Simulation summary

Formula & Symmetry & Theory & Result \\
\hline
Bi4Fe2O9 & R3 & r²SCAN+rVV10 & D$_{calc}$ 8.02 g/cc; energy above the lowest-energy combination of other phases 87 meV/atom; atomization energy per atom 4.43 eV atom⁻¹ \\
Zn$_{2}$ScGaS$_{5}$ & R3m & optB86b-vdW & formation energy -1.07 eV atom⁻¹ \\
BaSr2Fe4Ru2Ge6 & I4/mmm & DFT (r2SCAN) & modulus of rigidity (G) 45 GPa; tensile modulus 108 GPa \\
Mg$_{5}$Ta$_{3}$N$_{8}$ & R-3m & DFT (r2SCAN) & γ at τ$_{max}$ 20 %; peak shear stress of the perfect crystal on (001) along the a axis 16.2 GPa \\